Calculated properties

compound	space group	case	functional	remark	result
•Ga≡N3 defect near the interface of Si₃N₄ on polar-face GaN	-	0.6 Å into the GaN from interface 1, the Ga face, (0001), of GaN against Si3N4, total charge 0, reaction: Ga• + H2 → Ga-H + H	r²SCAN	one path at one site in one model; not checked against measurements	ΔE of reaction, isolated reactants to isolated products 1.31 eV
the aqueous cleavage of the Ga-N bond of GaF2(H2O)-NHGa(OH)2(H2O) (a cluster model of GaN) by OH⁻	-	3 further explicit waters, etchant at 1 mol/L, hydrolysis	ωB97M-V/C-PCM//B3LYP-D4	this method missed its lab check; the metal has fewer neighbors than in many solids, so may react far more easily than its film; the metal may hold too few waters; ωB97M-V's barriers on metals are below measured ones; forms with a further bridge, which can be much lower, were left out	activation free energy at 25 °C (largest rise from the reactants or any earlier minimum) 44.5 kJ mol⁻¹; lg(k/s⁻¹) per bond from Eyring theory at 25 °C and c(etchant) = 1 mol/L 5.0
uncovered Ge(100)-p(2×2) with buckled surface dimers	-	reaction NH3 → NH2* + H* (dissociative adsorption), slab model with a 1.28 nm² lateral cell	rev-vdW-DF2//r²SCAN+rVV10	r2SCAN+rVV10 missed its lab check on barriers	activation energy from the adsorbed state 1.23 eV; TS energy vs. separated reactants 0.23 eV; ΔE‡_rev 0.72 eV
polar orthorhombic (Pca21) Hf0.5Zr0.5O2 with Sr on 3.12% of the cation sites and W on 3.12% of the cation sites	-	stress-free, one quasi-random Hf15Zr15SrWO64 cell, single domain, axis 1 the long one and 3 along the polarization as counted from fluorite	LDA	not checked against measurements	e33 -1.71 C/m²; e31 -1.56 C/m²; e32 -1.55 C/m²; e15 -0.19 C/m²; e24 0.76 C/m²
o-HfO₂	Pca2₁	hafnium-site zirconium complexed with hafnium-site titanium, charge +1, spin 1/2, about C1 symmetry, nucleus: Hf with 7 O at 2.02 to 2.22 Å, 3.16 Å from the atom with the most spin	PBEsol on HSE06 geometries	a lower, rearranged state exists; the electron may be partly the host's own	Voronoi spin population of the atom -0.004 electrons
one adsorbed zirconium atom at a step with a triangular microfacet (B type) on the (0001) surface of hafnium	-	-	PBEsol	-	E_step − E_terrace (adatom at the lower step edge) -1.197 eV
Ru	P6₃/mmc	cleavage along a (0001) plane doped with Ag at Ru sites, 3.95 Ag atoms/nm² (1 per 4 primitive surface cells), charge-neutral supercell, cleaved between atomic layers 2.13 Å apart	r²SCAN	not checked against measurements	ideal work of separation to form two relaxed surfaces 4.62 J/m²
transition state for the gas-phase ligand-exchange reaction NbF₅ + SiCl(CH₃)₃ → NbClF₄ + SiF(CH₃)₃	-	singlet pathway	ωB97X-D3(BJ)	-	imaginary frequency magnitude 201 1/cm; Σq_Hirshfeld (atoms of reactant 1) -0.11 e
4H-SiC	P6₃mc	silicon-site magnesium complexed with a carbon-on-silicon antisite, hk configuration on Si sites, total magnetic moment 3 μ_B for q = +1 and 2 μ_B for q = 0	HSE06	the spin is unsure; such values missed their lab check	reorganization energy in charge state +1, from the optimized geometry of charge state 0 0.31 eV; Huang–Rhys factor for lattice relaxation after the charge-state change 0 → +1, evaluated in charge state +1 5.1; ħω_eff, charge state q = +1, along the +1/0 configuration coordinate 51 meV; reorganization energy in charge state 0, from the optimized geometry of charge state +1 0.34 eV; Huang–Rhys factor for lattice relaxation after the charge-state change +1 → 0, evaluated in charge state 0 5.0; ħω_eff, charge state q = 0, along the +1/0 configuration coordinate 58 meV
Ni(PF₃)₃(ads) → Ni(PF₃)₂(ads) + PF₃(ads) on NiSi(010) (Ni–Si termination, axis order b < a < c)	-	-	harmonic transition-state theory on r²SCAN+rVV10//rev-vdW-DF2	the same calculation in rev-vdW-DF2 missed its lab check on barriers; the surface itself rearranges	200 °C forward rate constant, log10(k/s⁻¹) 11.4; 300 °C forward rate constant, log10(k/s⁻¹) 11.5; 400 °C forward rate constant, log10(k/s⁻¹) 11.6
gas-phase formation of SiI₂(NH₂)₂ and H₂ from SiHI₂NH₂ and NH₃ by protonolysis	-	-	ωB97M-V//ωB97X-D3(BJ)	this method missed its lab check on activation energies	enthalpy of activation at 298 K (singlet pathway, from separated reactants) 123.0 kJ mol⁻¹
MgO	Fm-3m	Al on Mg's site next to Sc on Mg's site, charge +1, spin 1/2, about C2v symmetry, nucleus: Al with 6 O at 1.93 to 1.99 Å, part of the defect, 3.02 Å from the atom with the most spin	DD-PBE0 on HSE06 geometries	the isotropic part lacks core polarization	isotropic ²⁷Al HFCC 49.7 MHz; b(²⁷Al) = (A_∥ − A_iso)/2 0.59 MHz
hexagonal La₂O₃	-	interstitial zirconium (Zrᵢ) diffusion, path: the lowest for long-range travel within one plane, charge +2	r²SCAN	a rival form or path lies close; the supercell may bias an open shell's anisotropy; not checked against measurements	E_m(ΔV/V_0 = -1.5%, hydrostatic strain) 2.410 eV; E_m(ΔV/V_0 = +1.5%, hydrostatic strain) 1.912 eV; migration energy at +2% biaxial strain in the (001) plane 2.635 eV; minimum hopping barrier among orientations at ε = -1% under uniaxial stress σ ∥ [100] 2.053 eV; minimum hopping barrier among orientations at ε = +1% under uniaxial stress σ ∥ [100] 2.156 eV
In-Ga-Zn oxide (amorphous, 1:3:2 metal atomic ratio)	-	O atom (bonded to 2 In and 1 Ga; to 1 In and 2 Ga without the defect; 2.47 Å from the defect) at interstitial H (charge -1; as H on metal; nearest metals In at 1.8 Å, In at 2.3 Å, Ga at 2.4 Å, Ga at 2.7 Å and Ga at 3.1 Å)	r²SCAN	not checked against measurements; a learned potential made the glass; usually not the lowest form at this charge; includes a lasting rearrangement of the glass; without the cell's charged background, about 0.2 eV higher per unit of positive charge; with the core hole its sign may differ	initial-state O 1s core-level shift (CLS) from the mean O binding energy in the defect-free film -0.30 eV; O 1s binding energy shift in the initial-state approximation, relative to the same atom without the defect -0.39 eV
diamond cubic Si	Fd-3m	chromium interstitial complexed with a substitutional indium dopant, charge +1, spin 2, about Cs symmetry, nucleus: Si with 4 Si at 2.33 to 2.36 Å, 4.89 Å from the atom with the most spin	DD-PBE0 on HSE06 geometries	-	Voronoi spin population of the atom 0.023 electrons
Lu substituting for Hf at the 180° domain wall on (010) in ferroelectric orthorhombic (Pca2_1) Hf₀.₅Zr₀.₅O₂	-	Pbca-like wall with tetragonal mode reversed and polar layers in registry, layered cation order along c, q = -1, defect at (0, 0, 0) in the nonpolar parent cell, one defect per 53 Å² of wall, wall motion with O passing through the cation plane	r²SCAN+rVV10	not checked against measurements; uncorrected for its images' field, which can attract the wall	energy barrier for the domain wall to step through the defect in the easier direction 0.829 eV; ΔE‡ of the domain-wall step through the defect, harder direction 0.857 eV; overall energy barrier for the domain wall to pass the defect, easier direction 0.829 eV; ΔE_barrier for the DW to pass the defect, overall, harder direction 0.857 eV